DFT results

Within DFT-HSE06, P_ad on free-standing ML 2H-WS₂ (remark: the same atoms are lower as another defect; not checked against measurements) is found to have a formation energy when neutral (from black P) of 3.10 eV.
Within PBEsol on HSE06 geometries, a H–vacancy defect pair (Hᵢ–V_Si) in sinoite (Si₂N₂O) (charge -2, spin 1/2, about C1 symmetry, nucleus: Si with 1 O at 1.63 Å and 3 N at 1.70 to 1.75 Å, 1.7 Å from the atom with the most spin) (remark: the isotropic part lacks core polarization) is found to have an isotropic ²⁹Si hyperfine coupling a of 14.0 MHz and an axial ²⁹Si hyperfine coupling b (A∥ = a + 2b) of -2.41 MHz.
Within r2SCAN with half a core hole, an O atom (neighbours Ga at 1.82 Å (which has 4 O), In at 2.09 Å (5 O), In at 2.13 Å (5 O); 2.74 Å from the defect) at an O vacancy (charge +2; the missing O was bonded to 1 In and 2 Ga; nearest metals In at 2.2 Å, Ga at 3.0 Å, Ga at 3.0 Å, Zn at 3.1 Å and Ga at 3.4 Å) in amorphous multicomponent oxide with In, Ga and Zn cations in a mole ratio of 1:1:2 (broadening of 1 eV, energy axis shifted so the ZnO peak matches experiment) (remark: not checked against measurements; a learned potential made the glass) is found to have a peak cross-section of the O K-edge absorption (1st of 3 peaks) of 0.77 Mb, a peak cross-section of the O K-edge absorption (2nd of 3 peaks) of 0.98 Mb and a peak cross-section of the O K-edge absorption (3rd of 3 peaks) of 1.06 Mb.
Within r2SCAN+rVV10, a Cl atom (in Cl2Si; bonded to Si; one of 2 alike) of reacted SiCl2 (turned into Cl2HOSi (with OH from the slab, on Al)) on a-Al₂O₃ (7.2 OH/nm²) (surface coverage 0.90 nm⁻²) (remark: one small patch, and a learned potential made the glass; the surface is metastable, as it has a lower form; other products may be lower) is found to have a bond length Cl-Si of 2.09 Å and a height above the adsorbate-free surface's top heavy atom of 1.0 Å.